{"formula": "GaAs", "sg": "F-43m", "case": "Ga vacancy at the Ga core of the Lomer edge dislocation, Burgers vector 1/2⟨110⟩, line along ⟨110⟩, glide plane (001), core structure: 5/7 ring, one defect per 16.0 Å of line", "xc": "r2SCAN", "remark": "not checked against measurements; the crystal between the cell's cores is strongly sheared; a neighbour fills the vacancy at the core or in the bulk", "charge transition level ε(+1/-1) in the bulk, relative to the VBM [eV]": 0.19, "charge transition level ε(-1/-2) in the bulk, relative to the VBM [eV]": 0.30, "charge transition level ε(-2/-3) in the bulk, relative to the VBM [eV]": 0.53}
{"formula": "AlP (F-43m) with S on 1.56% of the P sites (3.8×10²⁰ cm⁻³)", "case": "periodic array of neutral dopants, at the undoped r2SCAN lattice, no spin-orbit coupling", "xc": "LAK on r2SCAN geometries", "remark": "the same calculation in HSE06 missed its lab check", "Fermi energy E_F above the valence-band maximum (VBM) [eV]": 2.599, "optical m* for n-type carriers [m₀]": 0.419, "bare free-carrier plasmon energy [eV]": 1.12}
{"formula": "a-HfO2 with OH at 6.7 per nm², then fluorine-substituted (F for OH, 6.7 per nm²)", "case": "recoil ejection of HfF4 from the surface, collective outward surface-normal recoil of 11.78 eV on HfF4 with its co-shared ligands, 2 Hf-O and 3 F-Hf substrate bonds, Hf 1.90 Å below the highest atom, 1.19 nm² cell, 0 K, one trajectory", "xc": "r2SCAN molecular dynamics", "remark": "may be off, as the trajectory didn't conserve energy well; a learned potential made the glass", "surface-normal KE of HfF4 at 20.04 fs [eV]": 9.01, "surface-normal KE of HfF4 at 41.04 fs [eV]": 5.89, "surface-normal KE of HfF4 at 65.04 fs [eV]": 3.69, "surface-normal KE of HfF4 at 100.96 fs [eV]": 1.81, "surface-normal KE of HfF4 at 150.64 fs [eV]": 0.93, "surface-normal KE of HfF4 at 220.03 fs [eV]": 0.50}
{"formula": "surface-hydroxylated anatase TiO2(001) (4.7 OH_t/nm²)", "case": "surface O atom (bonded to H and 2 Ti; 0.8 Å below the adsorbate-free surface's top heavy atom) beside intact adsorbed BuPO3H2, coverage = 0.78/nm2", "xc": "PBEsol ΔSCF on r2SCAN+rVV10 geometries", "remark": "its lab check passed, but had no case like this; the real surface's full reconstruction is left out", "O 1s core ionization energy (relative to the vacuum level of the surface with no adsorbate, calibrated using one experimental peak) [eV]": 536.77, "XPS chemical shift of O 1s from the substrate component [eV]": 1.09}
{"formula": "amorphous In-Ga-Zn-O (In:Ga:Zn = 1:1:4)", "case": "Zn atom (bonded to 4 O; to 5 O without the defect; 2.48 Å from the defect) at an O vacancy (charge +2; the missing O was bonded to 1 Ga and 3 Zn; nearest metals Ga at 1.8 Å, Zn at 2.0 Å, Zn at 2.3 Å, Zn at 2.5 Å and Ga at 2.9 Å)", "xc": "r2SCAN", "remark": "not checked against measurements; a learned potential made the glass; without the cell's charged background, about 0.2 eV higher per unit of positive charge; with the core hole its sign may differ", "Zn 1s binding energy shift without final-state effects, relative to the Zn average in the defect-free film [eV]": 0.63, "initial-state Zn 1s core-level binding energy shift relative to the same atom in the defect-free structure [eV]": 0.96}
{"formula": "sphalerite (ZnS)", "case": "Ge incorporated on the Zn sublattice, charge 0, atom: Zn with 4 S at 2.32 to 2.33 Å, 3.9 Å from the defect", "xc": "r2SCAN", "Zn Bader charge q (ground state) [e]": 0.95, "Bader charge difference Δq of Zn (defective minus pristine crystal) [e]": 0.00}
{"formula": "TaAs", "sg": "I41md", "case": "free-standing (001) nanofilm (thickness 2.34 nm), 16 atomic layers thick, inequivalent surfaces, Ta termination on top", "xc": "r2SCAN", "remark": "a lower magnetic state may have been missed; the relaxation wasn't fully converged; magnetic here, unlike the bulk, perhaps spuriously", "max. site magnetic moment [μB]": 0.81, "lowest site magnetic moment (largest moment taken as positive) [μB]": -0.03, "signed sum of atomic magnetic moments in the 16-atom cell [μB]": 0.84}
{"formula": "clean Rh(111)", "case": "reaction ZnEt* → Zn* + Et* (further dissociation; following ZnEt2 → ZnEt* + Et*; the grafted Zn is bonded to three Rh of the surface), surface supercell of 0.99 nm²", "xc": "r2SCAN+rVV10", "remark": "not checked against measurements; r2SCAN+rVV10's magnetism here may be an artefact", "energy barrier [eV]": 0.36, "barrier for the reverse reaction [eV]": 0.21}
{"formula": "H in place of one Ir atom 0.7 Å below the stepped Ir(211) surface", "case": "H sits at the side of the vacancy, whose formation is included", "xc": "RPBE on rescaled rev-vdW-DF2 geometries", "remark": "the same calculation in rev-vdW-DF2 missed its lab check on pure metals; metastable, as the impurity lies lower away from the site", "substitution energy of H for Ir, H from gaseous ½ H2, Ir returned to solid Ir [eV]": 0.90, "E_seg (vs. equivalent site 4.6 Å deep, negative when this site is preferred) [eV]": -1.01}
{"formula": "Au_Mo defect in a free-standing 2H-MoSe2 monolayer", "xc": "rev-vdW-DF2", "remark": "such values missed their lab check", "charge-state transition level (0/−) under the CBM [eV]": 0.58, "charge-state transition level (−/2−) under the CBM [eV]": -0.44}
{"formula": "Ga-for-W substitution in amorphous Ru46W28N26", "case": "unweighted average over sites", "xc": "RPBE on r2SCAN geometries", "remark": "not checked against measurements; a learned potential made the glass; only 2 sites gave a value", "substitutional defect formation energy (bulk Ga and bulk W reservoirs) [eV]": 0.71}
{"formula": "amorphous InGaZnO4 of low density (5.53 g/cm³)", "case": "O atom (neighbours In at 2.07 Å (which has 4 O), In at 2.13 Å (5 O), In at 2.13 Å (5 O); 2.58 Å from the defect) at an O vacancy with one H 3.2 Å away (charge 0; as H on metal; the missing O was bonded to 3 In and 1 Ga; the metals nearest to the vacant site are In at 1.9 Å, Zn at 2.1 Å, In at 2.3 Å, Ga at 3.0 Å and Ga at 3.5 Å)", "xc": "HSE06 on r2SCAN geometries", "remark": "not checked against measurements; a learned potential made the glass; this form is never the stable one in HSE06", "isotropic ¹⁷O hyperfine constant a_iso [MHz]": -103, "¹⁷O HFC tensor principal value of least magnitude [MHz]": -91.0, "intermediate-magnitude principal component of the oxygen-17 hyperfine interaction [MHz]": -92.0, "largest-magnitude principal component of the oxygen-17 hyperfine interaction [MHz]": -125}